formula; symmetry; case; theory; remark; result
amorphous In-Ga-Zn oxide (In:Ga:Zn = 1:4:1); -; "O atom (bonded to 1 In and 2 Ga; 3.72 Å from the defect) at an O vacancy holding one H (charge +1; as H on metal; the missing O was bonded to 1 In and 3 Ga; nearest metals Ga at 1.9 Å, Ga at 2.1 Å, Ga at 2.5 Å, In at 2.5 Å and Ga at 3.2 Å)"; LAK on r²SCAN geometries; "such values missed their lab check; a learned potential made the glass; the sign means little, as η is near 1"; ¹⁷O C_Q -5.68 MHz
C; Fd-3m; Hf on C's site, charge -1, spin 1/2, about D2d symmetry, nucleus: C with 4 C at 1.54 Å, 5.28 Å from the atom with the most spin, mean of 8 alike; HSE06; -; "¹³C hyperfine tensor eigenvalue with the smallest absolute value 3.57 MHz; A(¹³C) principal value (second largest in magnitude) 3.71 MHz; largest-magnitude principal component of the carbon-13 HFC tensor 3.88 MHz; part of the ¹³C hyperfine constant a_iso due to core-electron spin polarization 0.05 MHz"
h-BN; -; boron antisite on the nitrogen site, at the measured lattice, charge +1, spin 1/2, about C1 symmetry, nucleus: B with 3 N at 1.44 to 1.47 Å, 4.14 Å from the atom with the most spin; PBEsol on HSE06 geometries; the state is in doubt; "¹¹B isotropic HFCC 7.38 MHz; ¹¹B anisotropic hyperfine constant b (A∥ = a + 2b) 1.51 MHz; ¹¹B nuclear quadrupole coupling eQV_zz/h 3.34 MHz; net spin within the atom's Voronoi cell 0.011 electrons"
oxygen vacancy near the interface of (0001)-oriented GaN with Al2O3; -; 2.7 Å into the amorphous Al2O3 from interface 1, the Ga face, (0001), of GaN against Al2O3; HSE06; "one site in one model; one charge is only metastable; includes a wider rearrangement of the stack; the carrier is trapped on other atoms nearby; a lower structure may be missing; this method missed its lab check"; (+2/+1) charge transition level above the VBM of GaN 4.01 eV
interstitial Rh in a-SiOₓ with stoichiometry parameter x = 1.75; -; Fermi level at mid-gap; HSE06 on r²SCAN geometries; "not checked against measurements; the glass is a bond-switching model"; thermodynamically stable charge state 0.00 e
bare α-Al2O3(1-102); -; Hf atom (bonded to 4 Cl, and to 2 O of the surface) of intact adsorbed HfCl4, coverage 0.82 per nm²; r²SCAN ΔSCF on r²SCAN+rVV10 geometries; "its lab check passed, but had no case like this; its calibration, in a metal, may not carry over; less sure for a transition metal in a compound"; Hf 4f7/2 BE (vs. E_vac of the adsorbate-free surface, one-point calibration to experiment) 22.39 eV
indium zinc oxide (amorphous, 1 In per 5 Zn); -; "Zn atom (bonded to 5 O; to 4 O without the defect; 2.96 Å from the defect) at an O vacancy with one H 4.0 Å away (charge -1; as H on metal; the missing O was bonded to 4 Zn; the metals nearest to the vacant site are In at 1.9 Å, Zn at 2.0 Å, Zn at 2.0 Å, Zn at 2.0 Å and In at 3.2 Å)"; HSE06 on r²SCAN geometries; "such values missed their lab check; a learned potential made the glass; it may ionize in a larger cell; metals trap two of the electrons, and in HSE06 such forms are almost never as stable as charge +1"; ⁶⁷Zn quadrupolar coupling constant C_Q -16.3 MHz
Hf0.5Zr0.5O2 (polar orthorhombic Pca2₁) doped with Ba on 3.12% of the cation sublattice and charge-balanced by vacancies on 1.56% of O sites; -; (001) film at -1% biaxial strain, one quasi-random Zr16Hf15BaO63 cell; r²SCAN+rVV10; -; average Bader charge of Ba 1.52 e
gas-phase reaction W(CH3O)3Cl2 + CH3OH → W(CH3O)4Cl + HCl; -; -; collision-limit rate theory on PW6B95-D3(BJ)//ωB97X-D3(BJ); "the same calculation in ωB97M-V missed its lab check on rates; no saddle was found, and the real rate may be far lower; a second search found a slower path, over a saddle; strong spin-orbit coupling is left out"; "base-10 logarithm of an upper limit to the limiting high-pressure rate constant k_∞ in cm³ molecule⁻¹ s⁻¹ at 100 °C -13.5; base-10 logarithm of an upper limit to the limiting high-pressure rate constant k_∞ in cm³ molecule⁻¹ s⁻¹ at 200 °C -12.9; base-10 logarithm of an upper limit to the limiting high-pressure rate constant k_∞ in cm³ molecule⁻¹ s⁻¹ at 300 °C -12.5; base-10 logarithm of an upper limit to the limiting high-pressure rate constant k_∞ in cm³ molecule⁻¹ s⁻¹ at 400 °C -12.1"
gas-phase dissociation YCl2(NEt2) → YCl2 + NEt2; -; -; CCSD(T)//ωB97X-D3(BJ); not checked against measurements; bond dissociation energy at 0 K 3.92 eV
aqueous cleavage of the Sn-O bond of Sn(OH)3-OSn(OH)2CH3 (a cluster model of a tin-oxo resist) by acid hydrolysis with H3O⁺; -; 3 further explicit waters, etchant at 1 mol/L, hydrolysis; LC-ωPBE-D3(BJ)/SMD//B3LYP-D4; "this method missed its lab check; includes the metal's uptake of water; the metal may hold too few waters; forms with a further bridge, which can be much lower, were left out"; "ΔG of the reactant complex vs. separated reactants (25 °C) -57.2 kJ/mol; relative Gibbs free energy of the Sn–O cleavage TS at 25 °C (separated reactants = 0) -26.9 kJ/mol; relative Gibbs energy of the post-reaction complex (25 °C, separated reactants as zero) -49.4 kJ/mol"
otherwise H-terminated Si(110); -; band of the Ge-Si stretch of SiH bonded to two Cl and Ge (one mode per cell) at the reacting site after the step SiHCl3(g) → SiHCl2* + Cl* (at two bonded surface atoms (bare Ge and bare Ge)), 1.3 nm² cell; PBEsol; the product may have lower forms; harmonic wavenumber 321 cm^-1